{"compound": "α-cristobalite SiO2(101) with 4.9 single silanols per nm²", "system": "band of the C-C stretch of CH3 bonded to C (the lower in wavenumber of 2 such; one mode per cell) at the reacting site after the step O-HfCl3* + iPrOH → O-HfCl2(OiPr)* + HCl (earlier: HfCl4 binds at O-H and loses Cl as HCl), 1.6 nm² cell", "method": "DFT (PBEsol)", "remark": "not checked against measurements; another conformer than in r2SCAN+rVV10; the product may have lower forms; rough, from few k-points", "sum of the two in-plane components of the infrared intensity per cell [km/mol]": 5.0}
{"compound": "amorphous InGaZnO₄ with 6.9 OH/nm²", "system": "band of the antisymmetric deformation of CH3 bonded to C (4 modes per cell) at the reacting site after the step O-AlMe(OiPr)* + H2O → O-Al(OH)(OiPr)* + CH4 (earlier: AlMe2(OiPr) monomer binds at O-H and loses Me as CH4), cell covering 1.2 square nanometres", "method": "DFT (PBEsol)", "remark": "not checked against measurements; one small patch, and a learned potential made the glass; the product may have lower forms", "out-of-plane IR intensity per cell [km/mol]": 7.5}
{"compound": "bare Ru(0001) surface", "system": "band of the bend of CH bonded to two C and Ru (mixed with the C-C stretch of CH bonded to two C and Ru; the highest in wavenumber of 6 such; 2 modes per cell) at the reacting site after the step RuCp2 → C10H9Ru* + H* (RuCp2 dissociates at a C-H bond of a ring), cell covering 1.0 square nanometres", "method": "r²SCAN+rVV10", "remark": "not checked against measurements; the product may have lower forms", "out-of-plane IR intensity per cell [km/mol]": 0.4}
{"compound": "hydroxylated m-HfO₂(1̄11) with 2.3 terminal and 2.3 bridging OH groups per nm²", "system": "band of the torsion of OH bonded to Hf (mixed with the bend of OH bonded to Hf; motion of the slab's own bonds; one mode per cell) at the reacting site after the step O-H* + O-Hf(OH)3* → (O)2Hf(OH)2* + H2O (earlier: HfCl4 binds at O-H and loses Cl as HCl, then H2O replaces the grafted group's Cl with OH, releasing HCl (three times)), cell covering 1.3 square nanometres", "method": "r²SCAN+rVV10", "remark": "not checked against measurements; the product may have lower forms; less sure, as it couples to atoms that were held", "out-of-plane IR intensity per cell [km/mol]": 44}